At the r2SCAN+rVV10 level, a bilayer of α-In2Se3-type Ga2Se3 (fourfold side down) on α-In2Se3-type Ga2Se3 (fourfold side up) sliding from AcBbA BcCaB to AcBbA CaAbC stacking (sites lettered from the bottom, anions in capitals) (remark: not checked against measurements; the shear stress is rough) shows a critical shear stress for interlayer sliding of 292 MPa.
At the r2SCAN+rVV10 level, an antiparallel ZrSe2 bilayer undergoing an interlayer translation from the AbC AcB to the AbC BaC registry (at -2% biaxial strain, sites lettered from the bottom, anions in capitals) (remark: not checked against measurements) shows a critical shear stress for interlayer sliding of 246 MPa, a monolayer 2D elastic constant C11 of 81.5 N/m and a monolayer 2D elastic constant C12 of 18.0 N/m.
At the LDA level, a parallel-stacked heterobilayer of ZrS2 on GaSe sliding from the AbbA BcA to the AbbA CaB configuration (sites lettered from the bottom, anions in capitals, strained to a common lattice) (remark: not checked against measurements) shows a peak interlayer shear stress (out of AbbA BcA stacking) of 407 MPa.
At the r2SCAN+rVV10 level, parallel-stacked bilayer WS2 along the AbA BcB → AbA CaC sliding path (at +4% biaxial strain, sites lettered from the bottom, anions in capitals) (remark: not checked against measurements) shows a critical shear stress for interlayer sliding of 453 MPa, a monolayer 2D elastic constant C11 of 119.6 N/m and a monolayer 2D elastic constant C12 of 27.4 N/m.